DFT results

hybrid DFT (HSE06) run on RhCo2Ni (P3m1) (remark: doubtful: it includes the strain energy of another functional's geometry) finished: ΔE_f = -0.07 eV per atom